DFT results

[MACE-MPA-0 (machine-learned potential)] γ-lithium aluminium oxide, neutral lithium-site vacancy, 32-atom supercell, referenced to the pure elements: energy of formation = 3.9 eV
[PBE] ordered Sb2Se0.5Te2.5 (P1), neutral antimony-site vacancy (site 2 of 4), 30-atom supercell, referenced to the pure elements: energy of formation = 1.5 eV